| compound | space group | system | functional | remark | result |
|---|---|---|---|---|---|
| W | Im-3m, no. 229 | ledge along [010] on the (100)-oriented surface, unreconstructed monolayer-high step modeled by a (701) vicinal slab with 11.1 Å terraces, at the W site having 8 neighbors within a radius of 3.28 Å | DFT (PBEsol) | - | outward relaxation perpendicular to the vicinal surface relative to the bulk-terminated position -0.20 angstrom; mean bond strain with respect to the bulk crystal -3.2 %; occupied d-band center relative to the Fermi level -2.18 eV |
| TiB2 | P6/mmm | (0001) surface, AlB2-type structure, 16.1 Å slab, relaxed in the 1×1 cell, cut between atomic planes 1.61 Å apart, with Ti outermost on one side and B on the other, on the side cut with B outermost, for the outermost B atom | r2SCAN meta-GGA | r2SCAN probably overstates the clean faces' magnetism | atomic displacement along the outward surface normal from the bulk-truncated position -0.06 angstrom; magnitude of the lateral shift from the unrelaxed bulk position 0.00 angstrom; net Bader charge -0.42 e; d_min(B-B) 1.746 angstrom; atomic magnetic moment 0.00 μB |
| VAl3 | I4/mmm | (101) surface, D022 structure, 17.0 Å slab, relaxed in the 1×1 cell, cut between atomic planes 0.85 Å apart, with Al outermost on both sides, on one of the slab's two faces, for the V atom 0.98 Å below the outermost atom | r2SCAN meta-GGA | r2SCAN probably overstates the clean faces' magnetism | atomic displacement along the outward surface normal from the bulk-truncated position 0.00 angstrom; magnitude of the lateral shift from the unrelaxed bulk position 0.03 angstrom; net Bader charge 0.18 e; d_min(V-Al) 2.63 angstrom; atomic magnetic moment 1.89 μB |
| Co | P63/mmc | step along [1-210] (that of faces tilted towards (10-10)) on the (10-11) surface, unreconstructed, terrace ending in a close pair of planes, one layer high, from the vicinal (40-43) surface with terraces 17.0 Å wide, lowest-energy edge termination in PBEsol, whose least coordinated atom is Co with 8 neighbours, for the Co atom with 10 neighbours within 2.92 Å | DFT (PBEsol) | - | outward relaxation perpendicular to the vicinal surface relative to the bulk-terminated position 0.03 angstrom; mean bond strain with respect to the bulk crystal 0.0 %; occupied d-band center relative to the Fermi level -2.10 eV; atomic magnetic moment 1.66 μB |
| TaN(10-10) | P-62m, no. 189 | ε-phase structure, 18.0 Å slab, relaxed in the 1×1 cell, cut between atomic planes 1.50 Å apart, with Ta and N outermost on one side and Ta on the other, on the side cut with Ta and N outermost, for the N atom 1.71 Å below the outermost atom | r2SCAN meta-GGA | r2SCAN probably overstates the clean faces' magnetism; may depend on the slab's thickness | atomic displacement along the outward surface normal from the bulk-truncated position 0.05 angstrom; magnitude of the lateral shift from the unrelaxed bulk position 0.05 angstrom; net Bader charge -1.70 e; d_min(N-Ta) 2.028 angstrom; atomic magnetic moment 0.01 μB |
| V2AlC(0001) | P63/mmc, no. 194 | MAX-phase structure, 26.2 Å slab, relaxed in the 1×1 cell, cut between atomic planes 2.15 Å apart, with V outermost on one side and Al on the other, on the side cut with V outermost, for the outermost V atom | r2SCAN meta-GGA | r2SCAN probably overstates the clean faces' magnetism | atomic displacement along the outward surface normal from the bulk-truncated position -0.04 angstrom; magnitude of the lateral shift from the unrelaxed bulk position 0.00 angstrom; net Bader charge 0.96 e; d_min(V-C) 1.974 angstrom; atomic magnetic moment 0.36 μB |
| Rh | Fm-3m, no. 225 | ledge along [001] on the (110)-oriented surface, unreconstructed monolayer-high step modeled by a (650) vicinal slab with 14.7 Å terraces, at the Rh site having 6 neighbors within a radius of 3.20 Å | DFT (PBEsol) | - | outward relaxation perpendicular to the vicinal surface relative to the bulk-terminated position -0.15 angstrom; mean bond strain with respect to the bulk crystal -2.6 %; occupied d-band center relative to the Fermi level -2.19 eV |
| VC(110) | Fm-3m, no. 225 | slab thickness 16.1 Å, 1×1 surface unit cell, geometry optimized, interplanar distance at the cut 1.47 Å, mixed V/C termination on both faces, V at depth 1.45 Å from the uppermost atom | r2SCAN meta-GGA | r2SCAN probably overstates the clean faces' magnetism; the slab has begun to turn into another phase | atomic displacement along the outward surface normal from the bulk-truncated position 0.06 angstrom; magnitude of the lateral shift from the unrelaxed bulk position 0.00 angstrom; net Bader charge 1.58 e; d_min(V-C) 2.059 angstrom |